Formula & Space group & Method & Result \\
\hline
TaCo7 & Fm-3m & EAM (force field) & G_H 68.25 GPa; modulus of elasticity (Hill average) 182.2 GPa; elastic stiffness coefficient c11 234.8 GPa; elastic stiffness coefficient c12 159.2 GPa; elastic stiffness coefficient c44 101.3 GPa; Poisson's ratio (Hill) 0.335 \\
cubic Pu4BiAs3 & Pm-3m & PET-OMat-S (machine-learned potential) & G_H 37.81 GPa; modulus of elasticity (Hill average) 95.05 GPa; elastic stiffness coefficient c11 175.0 GPa; elastic stiffness coefficient c12 10.26 GPa; elastic stiffness coefficient c44 21.08 GPa; Poisson's ratio (Hill) 0.257 \\
ScPdNiGa & F-43m & MACE-MPA-0 (machine-learned potential) & G_H 26.39 GPa; modulus of elasticity (Hill average) 74.12 GPa; elastic stiffness coefficient c11 145.1 GPa; elastic stiffness coefficient c12 121.0 GPa; elastic stiffness coefficient c44 44.27 GPa; Poisson's ratio (Hill) 0.404 \\
tetragonal ordered LiBr0.5I0.5 & P4/mmm & GGA-PBEsol & G_H 16.29 GPa; modulus of elasticity (Hill average) 40.29 GPa; elastic stiffness coefficient c11 47.86 GPa; elastic stiffness coefficient c12 13.73 GPa; elastic stiffness coefficient c13 14.32 GPa \\
monoclinic Cu4Ag2Al9 & C2/m & EAM (force field) & G_H 35.97 GPa; modulus of elasticity (Hill average) 97.20 GPa; energy relative to the C2 ordering 0.419 meV/atom; Poisson's ratio (Hill) 0.351; longitudinal sound velocity v_l (polycrystalline) 5.561 km s⁻¹; transverse wave speed c_T in a polycrystalline solid 2.662 km s⁻¹ \\
trigonal CsScHgF6 & P312 & SevenNet-0 (machine-learned potential) & G_H 8.13 GPa; modulus of elasticity (Hill average) 21.75 GPa; elastic stiffness coefficient c11 44.97 GPa; elastic stiffness coefficient c12 29.08 GPa; elastic stiffness coefficient c13 12.49 GPa; elastic stiffness coefficient c33 23.48 GPa \\
MnCu2 & Cmcm & MACE-MPA-0 (machine-learned potential) & G_H 44.38 GPa; modulus of elasticity (Hill average) 118.8 GPa; highest phonon frequency at q = 0 for the cell used in the calculation 225.2 cm⁻¹; Poisson's ratio (Hill) 0.338; longitudinal sound velocity v_l (polycrystalline) 4.803 km s⁻¹; transverse wave speed c_T in a polycrystalline solid 2.377 km s⁻¹ \\
tetragonal TaMnPd6 & P4/mmm & MACE-MPA-0 (machine-learned potential) & G_H 87.22 GPa; modulus of elasticity (Hill average) 226.8 GPa; elastic stiffness coefficient c11 318.5 GPa; elastic stiffness coefficient c12 101.5 GPa; elastic stiffness coefficient c13 146.8 GPa; elastic stiffness coefficient c33 276.9 GPa \\
trigonal MgHf2Ni4Al & P-3m1 & MACE-MPA-0 (machine-learned potential) & G_H 65.29 GPa; modulus of elasticity (Hill average) 170.4 GPa; elastic stiffness coefficient c11 223.9 GPa; elastic stiffness coefficient c12 94.28 GPa; elastic stiffness coefficient c13 100.9 GPa; elastic stiffness coefficient c33 279.3 GPa \\
rhombohedral ordered MgIn1.5Ga0.5O4 & R-3m & SevenNet-0 (machine-learned potential) & G_H 53.35 GPa; modulus of elasticity (Hill average) 141.5 GPa; elastic stiffness coefficient c11 215.8 GPa; elastic stiffness coefficient c12 102.3 GPa; elastic stiffness coefficient c13 90.12 GPa; elastic stiffness coefficient c33 222.0 GPa \\
orthorhombic Ta2Co2AlAs & Ama2 & MACE-MPA-0 (machine-learned potential) & G_H 48.87 GPa; modulus of elasticity (Hill average) 135.4 GPa; highest phonon frequency at q = 0 for the cell used in the calculation 310.2 cm⁻¹; energy relative to the I-42d ordering 13.77 meV/atom; Poisson's ratio (Hill) 0.385; longitudinal sound velocity v_l (polycrystalline) 5.051 km s⁻¹ \\
rhombohedral Hf5ZrO3 & R3 & MACE-MPA-0 (machine-learned potential) & G_H 66.46 GPa; modulus of elasticity (Hill average) 175.2 GPa; elastic stiffness coefficient c11 271.5 GPa; elastic stiffness coefficient c12 137.6 GPa; elastic stiffness coefficient c13 106.1 GPa; elastic stiffness coefficient c33 218.5 GPa \\
trigonal ordered In0.25Ga0.375Al0.375Sb & P3m1 & PET-OMat-S (machine-learned potential) & G_H 23.30 GPa; modulus of elasticity (Hill average) 59.13 GPa; elastic stiffness coefficient c11 75.42 GPa; elastic stiffness coefficient c12 30.18 GPa; elastic stiffness coefficient c13 20.88 GPa; elastic stiffness coefficient c33 89.27 GPa \\
monoclinic Fe3Cu5 & P2/m & MACE-MPA-0 (machine-learned potential) & G_H 50.36 GPa; modulus of elasticity (Hill average) 134.9 GPa; highest phonon frequency at q = 0 for the cell used in the calculation 240.5 cm⁻¹; Poisson's ratio (Hill) 0.340; longitudinal sound velocity v_l (polycrystalline) 4.983 km s⁻¹; transverse wave speed c_T in a polycrystalline solid 2.456 km s⁻¹ \\
orthorhombic Ag5Au3 & Amm2 & EAM (force field) & G_H 31.60 GPa; modulus of elasticity (Hill average) 86.82 GPa; Poisson's ratio (Hill) 0.374; longitudinal sound velocity v_l (polycrystalline) 3.362 km s⁻¹; transverse wave speed c_T in a polycrystalline solid 1.510 km s⁻¹; Debye temperature from elastic constants 197.5 K \\
tetragonal BaLaFe2O6 & P4/mmm & PET-OMat-S (machine-learned potential) & G_H 80.16 GPa; modulus of elasticity (Hill average) 202.6 GPa; elastic stiffness coefficient c11 219.3 GPa; elastic stiffness coefficient c12 108.3 GPa; elastic stiffness coefficient c13 98.08 GPa; elastic stiffness coefficient c33 237.2 GPa \\